Computed values

Compound; Symmetry; Case; Functional; Result
ordered Sc0.5Al0.5N; Pmm2; -; GGA-PBEsol; volume 9.8 Å³ per atom
La2Ni2In; P4/mbm; (100) surface, 11.3 Å film; PET-OMat-S (machine-learned potential); surface energy per unit area 0.95 J/m2
β-Sn3N4; -; C substitutional on N (C_{N}) (site 1 of 2), dopant: C, 6.25%; GGA-PBE; calculated HOMO-LUMO gap 0.019 eV
Ba3P4 (barium phosphide); Fdd2; (010) surface, 4.6 Å thick film; PBE+D4; VBM depth below vacuum 2.64 eV